InGaAs2 [Pca21], (110) surface by r²SCAN+rVV10 => surface energy per unit area 0.8 J m⁻²
zinc-blende InAs [F-43m], (110) surface by r²SCAN+rVV10 => surface energy per unit area 0.7 J m⁻²; vs observed: surface energy 0.43 J/m² (single crystal, (110) face, indentation)